First-principles data

Cs₂PtP₂ in Cmcm by DFT (LDA) → S-wave velocity of the polycrystalline material 1.421 km/s, Debye characteristic temperature from elastic data 153.3 K
CdMg₂O₃ in P3̄m1 by DFT (r2SCAN) → atomic volume 11 Å^3/atom